{"compound": "SiBrI3 adsorbed on Si-terminated hexagonal MoSi2(10-11)", "method": "r²SCAN+rVV10//rev-vdW-DF2", "remark": "the same calculation in rev-vdW-DF2 missed its lab check on binding energies", "harmonic free energy of adsorption at 10 Pa (200 °C) [eV]": 0.65, "harmonic free energy of adsorption at 10 Pa (300 °C) [eV]": 0.92, "harmonic free energy of adsorption at 10 Pa (400 °C) [eV]": 1.19}
{"compound": "AlHF₂ on Mo(110)", "method": "r²SCAN+rVV10//rev-vdW-DF2", "remark": "the same calculation in rev-vdW-DF2 missed its lab check on binding energies; a bond is so stretched that an adsorbate may be little more than its pieces", "harmonic free energy of adsorption at 10 Pa (200 °C) [eV]": -1.58, "harmonic free energy of adsorption at 10 Pa (300 °C) [eV]": -1.33, "harmonic free energy of adsorption at 10 Pa (400 °C) [eV]": -1.09}